At the DFT (PBEsol) level, Ca_Na in PdNa2C2 (P-3m1) (1 in every 12, with -1.2% equibiaxial strain parallel to (0001) in the ordered crystal's frame) shows a lattice constant a of 4.405 Å, a unit cell dimension c of 5.220 Å, a mean distance between the dopant and its 3 nearest neighbours of 2.546 Å and a ΔV/V (per-atom volumes) of -0.096 %.
At the rev-vdW-DF2 level, TaMoTe4 (P-6m2) shows a lattice constant a of 3.606 Å and a unit cell dimension c of 13.89 Å.
According to DFT (PBEsol), Cd_Li in lithium disilicate (Ccc2) (25% Cd-doped) has a lattice constant a of 5.956 Å, a unit cell dimension b of 14.81 Å, a unit cell dimension c of 4.933 Å, a mean distance between the dopant and its 4 nearest neighbours of 2.433 Å and a ΔV/V (per-atom volumes) of 5.870 %.
According to DFT (PBE), Nb_Ti (next to 4 Ge and 6 Si) in TiSiGe (F222) (8.33% Nb-doped) has a lattice constant a of 4.939 Å, a unit cell dimension b of 8.464 Å, a unit cell dimension c of 8.713 Å, a mean distance between the dopant and its 10 nearest neighbours of 2.759 Å and a ΔV/V (per-atom volumes) of 0.214 %.
According to DFT (r2SCAN), Ga_Hg in HgKAs (P6_3/mmc) (1/8 substitution) has a lattice constant a of 4.553 Å, a unit cell dimension c of 9.946 Å, a mean distance between the dopant and its 3 nearest neighbours of 2.488 Å and a ΔV/V (per-atom volumes) of -0.432 %.
According to DFT (PBEsol), silicon carbide (Cm) has a lattice constant a of 16.16 Å, a unit cell dimension b of 3.085 Å and a unit cell dimension c of 5.430 Å.
According to DFT (PBEsol), InAlO3 (R3c) has a lattice constant a of 5.153 Å, a unit cell dimension c of 13.37 Å, a ρ_calc of 6.148 g/cm3, an average nearest-neighbor distance of 1.938 Å and a closest atom–atom distance of 1.898 Å.
At the PBE+D3(BJ) level, Cl_Se (site 1 of 6) in PtSnTiSe6 (P3m1) (1/24 substitution) shows a lattice constant a of 3.711 Å, a unit cell dimension c of 16.88 Å, a mean distance between the dopant and its 3 nearest neighbours of 2.765 Å and a ΔV/V (per-atom volumes) of 0.634 %.
At the rev-vdW-DF2 level, Fe substituting for Mo (site 3 of 4) in Mo4S5Se3 (P3m1) (25% Fe) shows a lattice constant a of 3.210 Å, a unit cell dimension c of 24.75 Å, a mean distance between the dopant and its 6 nearest neighbours of 2.337 Å and a ΔV/V (per-atom volumes) of -2.094 %.
According to DFT-LDA, Cd_Al in Al4CuPt (I422) (1/16 substitution) has a lattice constant a of 6.080 Å, a unit cell dimension c of 4.920 Å, a mean distance between the dopant and its 15 nearest neighbours of 3.001 Å and a ΔV/V (per-atom volumes) of 1.232 %.
At the DFT (r2SCAN) level, Zn3MgS4 (P3m1) shows a lattice constant a of 3.852 Å and a unit cell dimension c of 12.64 Å.
At the DFT (PBEsol) level, Sr_K (10-fold site) in ZnK3H5 (I4/mcm) (1/12 substitution) shows a lattice constant a of 7.216 Å, a unit cell dimension c of 11.17 Å, a mean distance between the dopant and its 10 nearest neighbours of 2.820 Å and a ΔV/V (per-atom volumes) of -1.945 %.